| Formula | Space group | Method | Sizes of spin moments (with spin-orbit coupling, Pu) [μB] |
|---|---|---|---|
| Cs3Pu2Br9 | P-3m1 | r2SCAN+rVV10 | 4.57 |